Ge5Te6(110) surface (#12), slab thickness = 5.8 Å
functional: PBEsol
remark: doubtful: the cells may differ in a second way, such as a distortion that only some of them made, so their differences needn't come from the stated change
calculated band gap: 0.00 eV